Relaxed structures from a DFT study of Hf on Al's site near the interface of amorphous HfO2 on amorphous Al2O3

They can include metastable forms and reference structures, such as a clean host or a free molecule. Learned potentials proposed many of the starting structures, and made any amorphous part.

A periodic cell (Al51Hf41O158, net moment 1 μB), relaxed in r2SCAN:
250
Lattice="11 0 0 0 11 0 0 0 23.3476" pbc="T T T"
Al 7.793 5.758 0.005
Al 3.31 7.164 0.018
O 0.762 4.518 0.154
Hf 0.049 6.545 0.267
Hf 1.192 9.484 0.318
Hf 4.7 2.292 0.442
O 2.421 0.155 0.536
O 9.675 3.086 0.509
O 3.751 5.455 0.527
O 7.111 7.271 0.641
Hf 8.171 1.851 0.839
Hf 4.479 9.997 0.985
Hf 8.051 8.958 1.094
O 1.75 7.601 1.154
O 10.015 8.197 1.167
O 4.407 7.824 1.339
O 8.571 10.986 1.493
O 7.466 4.974 1.588
O 0.966 1.93 1.654
Hf 5.333 5.811 1.844
O 6.281 9.827 1.798
O 5.039 3.752 1.942
O 4.384 1.138 2.013
O 10.16 5.609 2.014
Hf 0.032 3.747 2.151
O 0.851 9.839 2.333
O 7.011 1.769 2.613
Hf 2.264 0.684 2.741
O 3.41 9.914 2.682
O 1.619 4.407 3.012
Hf 2.844 7.971 3.064
Hf 10.608 8.343 3.165
O 8.375 9.033 3.181
Hf 8.403 5.247 3.333
O 3.861 6.266 3.339
Hf 7.273 10.889 3.374
O 9.484 3.45 3.528
O 6.551 6.435 3.483
Hf 5.184 2.602 3.64
O 1.105 7.153 3.65
O 3.341 1.833 4.076
O 9.357 6.946 4.172
O 6.995 3.968 4.319
O 1.102 0.84 4.387
O 8.849 0.546 4.482
O 4.411 4.211 4.57
Hf 2.502 5.129 4.599
Hf 7.377 7.918 4.712
O 6.27 9.716 4.739
Hf 8.273 2.497 5.036
O 3.076 8.423 4.986
O 10.686 9.144 4.992
O 6.327 1.52 5.093
Hf 10.615 0.106 5.482
O 1.703 3.492 5.518
Hf 5.675 5.519 5.552
O 7.677 6.021 5.741
O 5.615 7.516 5.789
O 4.012 0.187 5.985
Hf 2.466 1.595 6.009
O 1.265 6.093 6.045
Hf 4.51 9.225 6.01
Hf 10.429 7.16 6.1
O 10.124 2.061 6.243
O 9.967 5.067 6.159
O 8.47 8.535 6.227
O 3.725 5.593 6.614
O 4.097 2.732 6.744
O 1.278 0.016 6.781
O 7.952 3.196 6.856
Hf 0.493 4.019 7.037
Hf 5.443 1.199 7.133
O 0.761 8.224 7.383
O 9.736 10.576 7.354
O 7.505 0.797 7.479
O 6.157 5.019 7.486
Hf 8.299 5.101 7.513
Hf 7.799 9.797 7.548
O 5.735 10.04 7.642
Hf 2.383 6.93 7.694
O 1.57 2.378 7.844
O 3.59 8.63 7.836
O 9.533 6.893 7.869
Hf 9.126 1.818 8.147
Hf 4.439 4.191 8.185
Hf 0.539 10.01 8.331
O 9.923 3.737 8.446
O 1.417 5.206 8.38
O 3.809 0.701 8.571
O 5.615 2.574 8.668
O 3.897 6.008 9.244
O 10.68 0.798 9.311
O 8.264 9.147 9.308
Hf 4.278 9.872 9.385
Hf 2.341 1.708 9.641
O 8.275 5.582 9.553
O 8.004 2.491 9.74
O 3.099 3.612 9.675
O 2.062 10.304 9.737
O 1.726 7.243 9.794
Hf 9.396 7.321 9.869
O 5.774 8.404 9.999
O 10.758 9.065 10.079
Hf 1.967 5.216 10.342
O 5.91 10.996 10.318
Hf 9.383 4.017 10.518
Hf 5.941 2.12 10.59
O 0.633 3.698 10.593
Hf 4.682 6.947 10.846
O 5.55 4.075 10.948
O 10.571 6.1 11.023
Hf 7.19 9.582 11.038
O 3.88 1.601 11.13
O 3.592 8.714 11.074
Hf 10.436 0.187 11.231
Hf 1.542 8.677 11.24
O 1.325 1.311 11.492
O 8.37 7.865 11.491
O 9.655 2.169 11.559
O 8.489 10.98 11.761
O 3.183 6.001 11.938
O 8.259 4.558 12.111
O 6.197 6.473 12.127
Al 6.521 4.716 12.201
Hf 0.336 2.945 12.438
O 0.27 9.831 12.419
O 6.811 2.154 12.519
Al 2.988 1.299 12.657
Al 10.788 6.292 12.795
O 1.216 7.386 12.864
Al 8.516 1.494 12.962
Al 7.545 7.351 13
O 6.836 9.091 13.003
O 0.652 4.814 13.256
O 2.252 2.839 13.429
O 2.366 10.713 13.377
O 4.588 0.692 13.515
O 10.363 0.946 13.498
O 9.145 6.412 13.608
Al 2.837 6.674 13.619
Al 5.963 1.633 14.027
O 9.168 2.952 14.04
O 6.7 4.481 13.974
Al 8.497 4.625 13.987
O 3.69 8.27 13.973
Al 0.648 10.706 14.026
Al 3.848 10.148 14.255
O 7.382 0.588 14.369
O 4.493 5.86 14.412
Al 6.997 9.861 14.594
Al 1.71 4.134 14.732
O 6.863 7.238 14.747
Al 5.032 7.547 14.97
Al 10.457 2.127 15.1
O 2.108 5.889 15.103
O 0.986 1.164 15.231
Al 5.43 4.579 15.167
O 5.378 9.561 15.291
O 10.914 9.68 15.274
O 5.392 2.721 15.387
O 0.089 3.777 15.53
O 8.317 9.2 15.58
O 8.588 5.145 15.803
O 3.397 10.986 15.778
Al 8.309 7.341 15.869
O 2.687 3.288 16.011
Al 2.45 1.442 16.085
O 10.073 7.094 16.229
O 9.602 1.208 16.282
Al 9.393 10.401 16.389
Al 10.391 5.21 16.479
Al 0.147 8.468 16.54
O 4.387 7.331 16.628
Al 2.446 6.327 16.837
O 5.932 4.91 16.881
Al 4.479 10.352 17.05
Al 5.621 2.372 17.18
O 1.729 7.974 17.167
Al 7.724 4.697 17.318
O 7.35 2.879 17.355
O 0.874 5.566 17.381
O 7.448 7.171 17.457
O 5.519 0.697 17.555
Al 8.555 1.64 17.597
O 8.102 10.956 17.65
O 10.411 9.688 17.678
O 2.673 1.628 17.793
Al 2.68 3.464 17.817
Al 5.693 7.609 17.776
O 9.723 4.446 17.991
O 3.319 5.233 17.978
O 5.563 9.307 18.032
O 3.023 10.13 18.178
O 4.545 3.191 18.43
Al 5.041 4.991 18.496
Al 2.193 8.717 18.702
Al 6.847 10.334 18.685
O 1.279 3.57 18.955
Al 0.267 5.058 19.032
O 9.185 2.087 19.149
O 7.682 5.144 19.059
O 5.442 6.613 19.177
Al 2.763 0.549 19.261
Al 8.039 7.028 19.278
Al 10.757 10.404 19.265
O 0.92 0.682 19.512
O 9.749 6.994 19.547
O 7.639 8.909 19.5
Al 8.897 3.885 19.601
O 0.774 9.041 19.726
O 3.141 7.933 19.926
O 1.158 6.301 19.971
O 6.764 0.462 20.138
Al 1.063 2.336 20.204
O 2.812 2.012 20.332
O 5.416 4.473 20.304
Al 4.041 3.235 20.412
O 9.514 10.822 20.419
Al 0.055 7.604 20.479
O 3.838 10.661 20.535
Al 8.321 1.317 20.56
O 10.352 4.263 20.555
Al 2.736 6.327 20.774
O 7.92 3.096 20.901
Al 5.776 6.13 21.013
O 7.317 7.013 21.028
O 3.027 4.549 21.125
Al 4.029 8.904 21.148
Al 7.284 8.758 21.209
Al 5.333 0.33 21.278
O 5.131 2.266 21.432
O 5.699 9.397 21.572
Al 6.443 3.518 21.674
O 4.356 6.984 21.727
O 0.499 2.419 21.903
O 0.105 8.124 22.202
Al 9.558 10.654 22.163
O 8.493 1.035 22.337
Al 10.394 3.88 22.353
O 6.414 5.127 22.44
O 1.953 6.355 22.415
O 8.415 9.331 22.45
O 9.453 5.554 22.725
O 3.128 8.975 22.77
Al 2.511 4.57 22.894
O 0.095 10.978 22.906
O 5.168 0.404 23.051
O 2.835 2.803 23.227
Al 1.354 1.55 23.273
O 6.638 2.743 23.322

A periodic cell (Al51Hf41O158, net moment 1 μB), relaxed in r2SCAN:
250
Lattice="11 0 0 0 11 0 0 0 23.3476" pbc="T T T"
O 6.674 2.695 0
Al 3.335 7.131 0.004
O 0.78 4.505 0.145
Hf 0.067 6.537 0.214
Hf 4.727 2.254 0.448
Hf 1.317 9.406 0.395
O 9.708 3.073 0.518
O 3.767 5.433 0.529
O 2.497 0.138 0.65
O 7.186 7.303 0.555
Hf 8.216 1.844 0.871
O 1.756 7.457 1.15
Hf 8.08 8.963 1.106
Hf 4.401 9.968 1.055
O 10.094 8.233 1.171
O 4.414 7.812 1.345
O 8.6 10.993 1.542
O 7.456 5.003 1.564
O 0.98 1.909 1.685
O 6.299 9.813 1.797
O 5.06 3.757 1.935
Hf 5.272 5.801 1.903
O 10.171 5.639 2.023
O 4.447 1.196 2.074
Hf 0.056 3.742 2.13
O 1.045 9.662 2.47
O 7.088 1.808 2.704
Hf 2.33 0.677 2.799
O 1.652 4.396 2.971
Hf 2.806 8.108 2.978
O 3.619 10.021 2.959
Hf 10.645 8.191 3.165
O 8.372 9.008 3.188
Hf 8.401 5.253 3.275
Hf 7.257 10.873 3.342
O 3.841 6.344 3.351
O 9.479 3.459 3.501
O 6.558 6.459 3.494
Hf 5.16 2.648 3.657
O 1.159 7.037 3.659
O 3.313 1.898 4.1
O 9.326 6.92 4.21
O 7.002 4.036 4.33
O 1.07 0.857 4.376
O 8.8 0.534 4.522
O 4.379 4.279 4.539
Hf 2.42 5.283 4.523
Hf 7.344 7.948 4.716
O 6.3 9.78 4.81
Hf 8.228 2.513 4.985
O 2.985 8.401 5.021
O 10.688 9.114 4.958
O 6.252 1.621 5.162
Hf 10.592 0.073 5.432
O 1.667 3.576 5.487
Hf 5.596 5.58 5.548
O 7.587 6.135 5.846
O 5.548 7.584 5.762
O 3.94 0.25 6.013
Hf 2.397 1.669 5.986
Hf 4.417 9.279 5.961
O 1.15 6.126 6.057
Hf 10.316 7.217 6.147
O 10.11 2.085 6.192
O 9.871 5.11 6.191
O 8.481 8.59 6.215
O 3.667 5.657 6.605
O 1.222 0.068 6.771
O 4.023 2.781 6.758
O 7.963 3.223 6.839
Hf 0.447 4.082 6.972
Hf 5.373 1.25 7.15
O 0.673 8.285 7.374
O 9.679 10.668 7.371
O 7.439 0.847 7.473
O 6.065 4.994 7.474
Hf 8.215 5.14 7.486
Hf 7.69 9.858 7.479
Hf 2.304 6.986 7.632
O 5.647 10.086 7.653
O 1.515 2.432 7.828
O 3.499 8.689 7.821
O 9.454 6.938 7.927
Hf 9.14 1.801 8.03
Hf 4.332 4.231 8.176
O 1.422 5.188 8.333
Hf 0.493 10.06 8.319
O 9.934 3.719 8.466
O 3.731 0.74 8.61
O 5.511 2.627 8.73
O 10.74 0.929 9.319
O 3.861 6.015 9.292
O 8.113 9.23 9.265
Hf 4.135 9.878 9.404
Hf 2.211 1.668 9.589
O 8.256 5.592 9.568
O 7.958 2.469 9.682
O 2.946 3.608 9.726
O 1.648 7.244 9.66
O 1.958 10.38 9.757
Hf 9.269 7.508 9.891
O 10.604 9.228 10.038
O 5.621 8.482 10.063
Hf 1.918 5.255 10.291
O 5.761 0.057 10.36
Hf 9.116 3.917 10.355
Hf 5.705 2.162 10.663
O 0.282 4.191 10.922
Hf 4.559 7.005 10.895
O 5.542 4.14 11.037
Hf 7.091 9.705 11.03
O 3.362 8.681 11.068
Hf 10.457 0.281 11.239
O 3.76 1.672 11.184
O 10.646 6.925 11.267
Hf 1.279 8.482 11.273
O 8.103 7.916 11.427
O 1.217 1.546 11.546
O 9.615 2.277 11.614
O 8.489 0.047 11.723
O 2.983 6.056 11.956
O 8.346 4.715 12.075
Al 6.577 4.837 12.214
O 6.072 6.548 12.17
O 0.227 9.848 12.403
O 6.767 2.178 12.502
Hf 0.129 3.164 12.631
Al 2.846 1.398 12.683
Al 8.45 1.485 12.988
Al 10.562 6.706 13.029
Al 7.348 7.52 13.031
O 6.726 9.246 13.009
O 1.179 7.457 13.178
O 2.052 3.058 13.442
O 10.572 4.997 13.433
O 2.301 10.805 13.37
O 10.351 0.95 13.51
O 4.464 0.827 13.599
Al 2.797 6.692 13.687
O 8.923 6.944 13.774
Al 8.698 4.681 13.928
Al 5.916 1.695 14.027
O 9.153 2.91 14.05
O 6.844 4.635 13.958
O 3.644 8.308 13.994
Al 0.619 10.698 14.034
Al 3.77 10.194 14.256
O 7.33 0.636 14.366
O 4.47 5.908 14.425
Al 6.951 9.915 14.648
O 6.721 7.357 14.793
Al 1.826 3.99 14.989
Al 4.961 7.621 15.015
Al 10.44 2.059 15.134
Al 5.55 4.705 15.126
O 2.101 5.749 15.108
O 0.984 1.145 15.263
O 5.439 2.876 15.298
O 5.322 9.623 15.308
O 10.91 9.667 15.28
O 0.149 3.686 15.526
O 8.307 9.232 15.56
O 8.677 5.161 15.739
Al 8.374 7.33 15.687
O 3.256 10.817 15.829
O 2.801 3.11 16.107
Al 2.413 1.287 16.214
O 10.152 7.084 16.184
O 9.569 1.161 16.297
Al 10.435 5.204 16.443
Al 9.393 10.362 16.419
Al 0.188 8.46 16.545
O 4.391 7.357 16.68
O 5.992 4.943 16.869
Al 2.471 6.282 16.867
Al 4.532 10.317 17.021
Al 5.636 2.439 17.076
O 1.763 7.933 17.159
O 5.46 0.768 17.284
O 7.375 2.893 17.301
Al 7.803 4.721 17.283
O 0.913 5.497 17.363
O 7.554 7.123 17.401
Al 8.507 1.604 17.601
Al 5.795 7.59 17.748
O 10.447 9.676 17.691
O 8.106 10.909 17.682
O 2.659 1.541 17.892
Al 2.755 3.372 17.905
O 9.739 4.407 17.936
O 3.366 5.185 17.972
O 5.69 9.312 18.02
O 3.122 10.074 18.229
O 4.593 3.161 18.418
Al 5.101 4.972 18.49
Al 2.268 8.663 18.696
Al 7.004 10.185 18.794
O 1.308 3.53 18.973
Al 0.278 5.029 19.028
O 7.725 5.094 19.047
O 9.182 2.045 19.134
O 5.538 6.598 19.16
Al 2.822 0.475 19.34
Al 8.124 6.941 19.259
Al 10.82 10.361 19.292
O 9.85 6.854 19.482
O 0.982 0.618 19.603
Al 8.924 3.832 19.583
O 7.794 8.799 19.554
O 0.828 8.974 19.698
O 1.24 6.245 19.931
O 3.216 7.872 19.908
O 6.828 0.403 20.146
Al 1.126 2.299 20.238
O 5.468 4.438 20.281
O 2.877 1.984 20.36
Al 4.114 3.197 20.433
Al 0.12 7.53 20.443
O 9.578 10.793 20.442
O 10.376 4.224 20.534
Al 8.381 1.276 20.587
O 3.898 10.613 20.576
Al 2.801 6.277 20.761
O 7.978 3.056 20.922
Al 5.836 6.083 21.003
O 7.41 6.92 21.042
O 3.091 4.504 21.134
Al 4.103 8.841 21.143
Al 5.399 0.259 21.313
Al 7.384 8.658 21.271
O 5.206 2.217 21.433
O 5.791 9.337 21.514
Al 6.501 3.469 21.693
O 4.421 6.938 21.722
O 0.532 2.397 21.922
O 0.092 8.046 22.152
Al 9.67 10.634 22.196
Al 10.411 3.853 22.343
O 8.584 1.012 22.37
O 6.432 5.074 22.431
O 1.994 6.319 22.377
O 8.495 9.331 22.47
O 9.463 5.495 22.717
O 3.154 8.919 22.711
Al 2.535 4.538 22.893
O 0.212 10.954 22.955
O 5.155 0.346 23.075
O 2.86 2.77 23.241
Al 1.37 1.5 23.313
Al 7.8 5.754 23.314

A periodic cell (Al51Hf41O158, charge +1), relaxed in r2SCAN:
250
Lattice="11 0 0 0 11 0 0 0 23.3476" pbc="T T T"
Al 3.338 7.128 0.024
O 0.789 4.485 0.144
Hf 0.087 6.511 0.239
Hf 1.224 9.442 0.316
Hf 4.739 2.26 0.444
O 2.455 0.116 0.543
O 9.704 3.065 0.5
O 3.771 5.427 0.547
O 7.143 7.276 0.594
Hf 8.209 1.828 0.844
Hf 4.516 9.963 0.983
Hf 8.099 8.935 1.103
O 1.783 7.561 1.154
O 10.068 8.18 1.16
O 4.439 7.793 1.345
O 7.501 4.988 1.541
O 8.592 10.964 1.506
O 0.982 1.892 1.644
Hf 5.376 5.784 1.824
O 6.312 9.787 1.809
O 5.083 3.733 1.938
O 4.426 1.12 2.021
O 10.21 5.612 2.013
Hf 0.062 3.717 2.126
O 0.918 9.767 2.349
Hf 2.281 0.643 2.727
O 7.067 1.767 2.658
O 3.471 9.899 2.693
O 1.665 4.368 2.965
Hf 2.896 7.961 3.057
Hf 10.673 8.227 3.15
O 8.403 9.004 3.182
Hf 8.428 5.238 3.276
O 3.925 6.266 3.377
Hf 7.296 10.862 3.357
O 9.495 3.44 3.496
O 6.593 6.437 3.459
Hf 5.173 2.588 3.642
O 1.192 7.055 3.641
O 3.333 1.805 4.063
O 9.37 6.91 4.18
O 7.016 4.006 4.309
O 1.083 0.83 4.351
O 8.835 0.531 4.502
O 4.391 4.185 4.568
Hf 2.471 5.159 4.554
Hf 7.377 7.918 4.703
O 6.318 9.745 4.795
O 10.723 9.105 4.948
Hf 8.248 2.501 4.994
O 3.06 8.441 4.986
O 6.292 1.576 5.131
Hf 10.619 0.063 5.432
O 1.691 3.499 5.478
Hf 5.631 5.531 5.516
O 5.587 7.536 5.749
O 7.629 6.085 5.793
O 3.995 0.201 6.003
Hf 2.441 1.599 5.972
O 1.202 6.082 6.029
Hf 4.491 9.237 6.022
Hf 10.363 7.179 6.129
O 10.139 2.065 6.196
O 9.912 5.08 6.179
O 8.512 8.56 6.196
O 3.698 5.612 6.589
O 1.257 0.022 6.751
O 4.051 2.731 6.759
O 7.983 3.201 6.836
Hf 0.466 4.019 6.972
Hf 5.407 1.215 7.162
O 6.099 4.973 7.446
O 0.719 8.243 7.355
O 9.714 10.636 7.364
O 7.474 0.815 7.45
Hf 8.249 5.121 7.473
Hf 7.742 9.826 7.478
Hf 2.331 6.931 7.644
O 5.696 10.05 7.664
O 1.542 2.378 7.815
O 3.536 8.639 7.832
O 9.481 6.917 7.905
Hf 9.165 1.771 8.041
Hf 4.372 4.197 8.17
O 1.435 5.142 8.322
Hf 0.525 10.019 8.313
O 9.954 3.693 8.458
O 3.771 0.704 8.602
O 5.55 2.599 8.727
O 10.759 0.893 9.31
O 3.88 5.98 9.274
O 8.142 9.203 9.266
Hf 4.159 9.845 9.422
O 8.279 5.569 9.55
Hf 2.238 1.63 9.582
O 7.988 2.438 9.671
O 2.974 3.573 9.705
O 1.663 7.195 9.657
O 1.988 10.358 9.738
Hf 9.285 7.475 9.885
O 10.635 9.186 10.021
O 5.64 8.451 10.065
Hf 1.94 5.21 10.287
O 5.776 0.027 10.364
Hf 9.133 3.895 10.354
Hf 5.715 2.133 10.669
O 0.294 4.165 10.913
Hf 4.575 6.97 10.888
O 5.556 4.117 11.024
Hf 7.114 9.677 11.032
O 3.373 8.646 11.06
Hf 10.475 0.26 11.236
O 3.775 1.644 11.179
O 10.653 6.897 11.265
Hf 1.287 8.44 11.275
O 8.119 7.885 11.422
O 1.235 1.525 11.535
O 9.628 2.254 11.607
O 8.507 0.023 11.72
O 2.994 6.027 11.947
O 8.355 4.69 12.068
Al 6.587 4.807 12.212
O 6.083 6.519 12.165
O 0.249 9.826 12.391
O 6.78 2.158 12.497
Hf 0.141 3.139 12.626
Al 2.858 1.38 12.683
Al 8.465 1.462 12.985
Al 10.569 6.678 13.027
Al 7.357 7.492 13.027
O 6.74 9.22 13.004
O 1.187 7.428 13.172
O 2.059 3.042 13.442
O 10.585 4.969 13.43
O 2.312 10.792 13.373
O 10.368 0.933 13.499
O 4.476 0.812 13.594
Al 2.808 6.669 13.683
O 8.93 6.914 13.772
Al 8.708 4.661 13.929
Al 5.929 1.678 14.028
O 9.168 2.89 14.044
O 6.852 4.608 13.956
O 3.649 8.29 13.99
Al 0.63 10.682 14.031
Al 3.779 10.18 14.256
O 7.341 0.615 14.361
O 4.476 5.887 14.415
Al 6.956 9.894 14.641
O 6.725 7.337 14.79
Al 1.829 3.982 14.988
Al 4.964 7.601 15.007
Al 10.451 2.05 15.135
Al 5.553 4.684 15.122
O 2.107 5.74 15.111
O 0.99 1.133 15.263
O 5.447 2.853 15.305
O 5.325 9.61 15.302
O 10.914 9.653 15.272
O 0.156 3.677 15.541
O 8.309 9.213 15.558
O 8.683 5.145 15.741
Al 8.378 7.314 15.684
O 3.266 10.817 15.829
O 2.81 3.106 16.105
Al 2.417 1.284 16.213
O 10.154 7.073 16.185
O 9.573 1.15 16.289
Al 10.444 5.2 16.449
Al 9.395 10.35 16.408
Al 0.192 8.45 16.539
O 4.381 7.33 16.672
O 5.984 4.935 16.869
Al 2.487 6.283 16.866
Al 4.527 10.313 17.021
Al 5.641 2.426 17.085
O 1.766 7.931 17.167
O 5.472 0.753 17.318
O 7.378 2.893 17.302
Al 7.795 4.729 17.28
O 0.922 5.503 17.372
O 7.548 7.104 17.398
Al 8.508 1.598 17.587
Al 5.787 7.574 17.738
O 10.446 9.665 17.682
O 8.109 10.901 17.675
O 2.661 1.54 17.893
Al 2.759 3.372 17.899
O 9.748 4.426 17.954
O 3.366 5.181 17.986
O 5.671 9.294 18.002
O 3.119 10.072 18.238
O 4.595 3.156 18.431
Al 5.102 4.967 18.494
Al 2.254 8.666 18.703
Al 6.976 10.19 18.762
O 1.314 3.529 18.972
Al 0.287 5.02 19.028
O 7.714 5.095 19.048
O 9.176 2.049 19.123
O 5.531 6.599 19.168
Al 2.811 0.473 19.339
Al 8.1 6.94 19.262
Al 10.802 10.36 19.277
O 9.814 6.897 19.53
O 7.727 8.789 19.549
O 0.966 0.616 19.595
Al 8.921 3.836 19.575
O 0.815 8.983 19.708
O 3.186 7.879 19.937
O 1.21 6.245 19.964
O 6.8 0.399 20.123
Al 1.115 2.294 20.222
O 5.459 4.442 20.297
O 2.865 1.978 20.367
Al 4.099 3.198 20.43
O 9.537 10.785 20.408
O 10.373 4.214 20.535
Al 0.105 7.548 20.462
Al 8.349 1.284 20.555
O 3.882 10.611 20.596
Al 2.779 6.278 20.777
O 7.961 3.063 20.907
Al 5.811 6.087 21.012
O 3.081 4.509 21.142
O 7.392 6.91 21.074
Al 4.08 8.845 21.163
Al 5.393 0.275 21.294
Al 7.345 8.653 21.263
O 5.191 2.222 21.437
O 5.763 9.335 21.569
Al 6.488 3.48 21.685
O 4.401 6.946 21.738
O 0.531 2.389 21.909
O 0.145 8.083 22.185
Al 9.597 10.627 22.154
O 8.525 1 22.338
Al 10.418 3.846 22.334
O 1.99 6.317 22.413
O 6.404 5.081 22.459
O 8.475 9.294 22.459
O 9.489 5.525 22.709
O 3.166 8.935 22.779
Al 2.546 4.532 22.903
O 0.131 10.942 22.908
O 5.228 0.366 23.064
O 2.87 2.766 23.238
Al 1.387 1.513 23.269
O 6.679 2.711 23.337
Al 7.813 5.769 23.281
